DFT results

Calculations on YSc<sub>2</sub>Ga<sub>3</sub>N<sub>6</sub> (space group #5) ((010) in-plane biaxial strain of +1.5%) with DFT-PBEsol yield a m<sub>h</sub>* (harmonic average over directions) of 0.403 mₑ, a strain energy per atom of 6.041 meV atom⁻¹ and an average in-plane normal stress (+ tensile, − compressive) of 5.964 GPa.
With MACE-MPA-0+D3(BJ) (machine-learned potential), we obtain for CdZn<sub>2</sub>Ga<sub>2</sub>O<sub>6</sub> (space group #160) an incompressibility of 146 GPa.